Simulation summary

Crystal  Symmetry  System  Theory  Volume [Å³/atom]
Li4Al4Si3Ge  P-43m  -  PET-OMAD-S (machine-learned potential)  17.2
TaIrNi  P63/mmc  -  SCAN+rVV10  13.5
BaAgGe3  Fmm2, No. 42  -  r2SCAN  23.0
Cd4SSe2Te  P4mm, No. 99  -  LDA  22.7
CsScTe2  P63/mmc, No. 194  -  LDA  33.0
ZnAlAsS  R3m, No. 160  (0001) in-plane biaxial strain of -1.2%  MACE-MPA-0 (machine-learned potential)  21.6
Ga5Al3Sb4As4  Amm2  +1.5% uniaxial strain along [100]  PET-OMat-S (machine-learned potential)  27.0
BeSe  P63/mmc  -  PBEsol  14.4